Computed values

formula; symmetry; method; result
Ti2ZnN; R-3m; RPA@r²SCAN; formation energy -1.0 eV/atom
ordered Mg0.5Cd0.5Se; I-42d; BLYP; hole mass (harmonic mean over directions) 0.375 m_e